First-principles data

Compound, Case, Method, Remark, Initial-state contribution to the Te 3d core-level shift relative to the perfect crystal [eV]
zinc-blende cadmium telluride, "Ge on the Cd site, charge +2, atom: Te with 1 Ge at 2.66 Å and 3 Cd at 2.98 Å, 2.7 Å from the defect", r2SCAN ΔSCF, "such values missed their lab check, which had only other elements", 1.22